DFT results

With DFT-r2SCAN, we obtain for orthorhombic SmGdCrNiSi4 [Pmmn, No. 59] a formation energy of -0.73 eV per atom.
Calculations on tetragonal LiMn2GaGe2 [P4mm, No. 99] with DFT-r2SCAN yield a formation energy of -0.17 eV per atom.
With r2SCAN+rVV10, we obtain for triclinic WAsO4 [P1, No. 1] a formation energy of -1.88 eV per atom.
With SCAN, we obtain for monoclinic CuHgF7 [P2_1, No. 4] a formation energy of -1.31 eV per atom.
Calculations on orthorhombic CaMo3N5 [Pma2, No. 28] (no spin) with DFT-r2SCAN yield a formation energy of -0.76 eV per atom.
With DFT-r2SCAN, we obtain for Mg2MnAl3 [R-3m] a formation energy of -0.14 eV per atom.
Calculations on orthorhombic Ag2Zn3SiAs4 [Pmma, No. 51] with r2SCAN+rVV10 yield a formation energy of -0.14 eV per atom.
Calculations on hexagonal Ti2In [P6_3/mmc, No. 194] with DFT-PBEsol yield a formation energy of -0.15 eV per atom.